Cd3TeSeS (space group P63mc) was studied in the study of doping limits (r²SCAN+rVV10, against HSE06's band edges), where its upper limit of the Fermi level under n-type doping, measured down from the CBM equals -0.71 eV.